First-principles data

Q: What does DFT (PBEsol) give for the (11-20) surface of Ba2H3I (space group P-3m1) (11.1 Å film)?
A: The CBM depth below vacuum is 1.26 eV.

Task: estimate the HSE06+D3 result for a 2D sheet of SnTiS3Se (space group Pm) (1 layer) (remark: doubtful).
Answer: CBM depth below vacuum 5.28 eV

Q: What does DFT (PBEsol) give for the ordered In0.2Ga0.8As0.8Sb0.2(010) surface (space group Cm) (8.2 Å film)?
A: The CBM depth below vacuum is 3.97 eV.

Q: What does DFT (PBEsol) give for the CdSr2O3(10-10) surface (space group P-3m1) (12.3 Å film)?
A: The CBM depth below vacuum is 2.50 eV.

Q: What does DFT (PBEsol) give for the (100) surface of Cs2SnCl3Br (space group I4mm) (5.5 Å film)?
A: The CBM depth below vacuum is 2.05 eV.

Q: What does MS1 give for a 2D sheet of ordered In0.5Ga0.5Se0.5Te0.5 (space group P6_3mc) (1 layer) (remark: doubtful)?
A: The CBM depth below vacuum is 3.99 eV.

Task: estimate the HLE17 result for the Ag3AsSe4(100) surface (space group Pmn2_1) (4.0 Å film).
Answer: CBM depth below vacuum 5.62 eV

Task: estimate the DFT (PBEsol) result for the Sc2Te3(0001) surface (space group R-3c) (9.9 Å film).
Answer: CBM depth below vacuum 4.77 eV

Task: estimate the hybrid DFT (HSE06) result for the ordered Sn0.5Ge0.5O2(001) surface (space group C2/m) (22.3 Å film).
Answer: CBM depth below vacuum 5.40 eV

Q: What does DFT (PBEsol) give for the Zn2MgS3(010) surface (space group Imm2) (17.4 Å film)?
A: The CBM depth below vacuum is 3.88 eV.

Task: estimate the TM result for the (010) surface of Cr2Ag2SbS6 (space group C2/m) (5.4 Å film).
Answer: CBM depth below vacuum 4.89 eV

Q: What does r²SCAN+D3(BJ)-ATM give for the (100) surface of Rb2PdSSe (space group Cmc21) (7.4 Å film)?
A: The CBM depth below vacuum is 1.99 eV.